{"formula": "Al4Mg3", "sg": "C2/m, monoclinic", "case": "-1% (001) biaxial strain", "xc": "LDA", "d_max from Al to its first coordination shell [Å]": 3.020, "strain perpendicular to the (001) plane [%]": 0.643}
{"formula": "AlGaInN3", "sg": "Cm, monoclinic", "case": "uniaxial strain ε = +1.2% along [100]", "xc": "PBE", "d_max from Al to its first coordination shell [Å]": 1.952, "mean lateral strain ε_lat [%]": -0.328}
{"formula": "Al2Ga3InN6", "sg": "Pm, monoclinic", "case": "uniaxial strain ε = -1% along [010]", "xc": "r2SCAN", "d_max from Al to its first coordination shell [Å]": 1.928, "mean lateral strain ε_lat [%]": 0.247}
{"formula": "AlScSi2O7", "sg": "C2, monoclinic", "case": "-1.5% (100) biaxial strain", "xc": "PBE", "d_max from Al to its first coordination shell [Å]": 1.982, "strain perpendicular to the (100) plane [%]": 1.272}
{"formula": "ordered Al2Ge0.5Si0.5S5", "sg": "Pmn2_1, orthorhombic", "case": "+1.6% (001) biaxial strain", "xc": "PBE", "d_max from Al to its first coordination shell [Å]": 2.626, "strain perpendicular to the (001) plane [%]": -1.082}
{"formula": "Al5Nb3", "sg": "Pmmm, orthorhombic", "case": "-0.75% (001) biaxial strain", "xc": "PBEsol", "d_max from Al to its first coordination shell [Å]": 3.026, "strain perpendicular to the (001) plane [%]": 0.671}
{"formula": "kappa-aluminum oxide", "case": "+1.2% (010) biaxial strain", "xc": "r2SCAN", "d_max from Al to its first coordination shell [Å]": 2.258, "strain perpendicular to the (010) plane [%]": -0.917}
{"formula": "ordered Al2Te0.5Se0.5P", "sg": "Fmm2, orthorhombic", "case": "under 3 GPa", "xc": "PBEsol", "d_max from Al to its first coordination shell [Å]": 2.647, "volume change [%]": -7.045}
{"formula": "ordered Ga0.75Al0.25N", "sg": "Cm, monoclinic", "case": "+1% (001) biaxial strain", "xc": "PBE", "d_max from Al to its first coordination shell [Å]": 1.931, "strain perpendicular to the (001) plane [%]": -0.699}
{"formula": "AlB5P6", "sg": "Amm2", "case": "at 1.5 GPa", "xc": "rev-vdW-DF2", "d_max from Al to its first coordination shell [Å]": 2.172, "volume change [%]": -4.823}
{"formula": "WInAl5O12", "sg": "P1, triclinic", "case": "+1% (001) biaxial strain", "xc": "PBE", "d_max from Al to its first coordination shell [Å]": 2.112, "strain perpendicular to the (001) plane [%]": -1.197}
{"formula": "AlIn2P2Sb", "sg": "Imm2, orthorhombic", "case": "-2% (001) biaxial strain", "xc": "PBEsol", "d_max from Al to its first coordination shell [Å]": 2.607, "strain perpendicular to the (001) plane [%]": 2.149}